Calculations on CH<sub>4</sub>N<sub>2</sub>Te [Pnma, no. 62] with GW (G0W0@HSE06) yield a calculated minimum direct band gap of 5.142 eV.

With mBEEF, we obtain for CsBe<sub>4</sub>As<sub>3</sub> [P4/mmm, no. 123] (+3% uniaxial strain along [001]) a calculated minimum direct band gap of 1.129 eV.